DFT results

| crystal | space group | system | theory | result |
|---|---|---|---|---|
| spinel MnV₂O₄ | - | at the lattice parameters of ZnV₂O₄ | PBEsol+DMFT | calculated band-gap energy 0.34 eV |
| Mg2Si2P3Bi | C2 | - | r²SCAN | D_calc 3.629 g/cm³; mean NN distance 2.374 Å; a 11.97 Å; unit cell dimension b 5.852 Å; lattice parameter c 6.018 Å; ∠(a, c) of the conventional cell 118.0 ° |
| Ga2AlAs3 | P-3m1 | - | WC | formation energy -0.12 eV per atom |
| Al₂SiTe | I-42d | strained +1.5% in shear between [001] and [100] | PBEsol+D3(BJ) | calculated band-gap energy 0.95 eV |